Calculated properties

monoclinic zirconia (P21/c, no. 14), Cr substituting for Zr (Cr(Zr)), charge -1, spin 3/2, about C1 symmetry, nucleus: Zr with 7 O at 2.05 to 2.31 Å, 3.3 Å from the atom with the most spin by HSE06 hybrid DFT (remark: not checked against measurements) => quadrupole coupling eQVzz/h of ⁹¹Zr -28.5 MHz, field-gradient asymmetry η 0.03